In experiments on As2CdGe (I-42d), the density is 5.6 g/cm³ (chalcopyrite, pycnometric). Calculations on chalcopyrite As2CdGe with DFT-r2SCAN yield a density of 5.50 g/cm³, an energy above competing phases of -21 meV/atom and a cohesive energy of 2.82 eV/atom.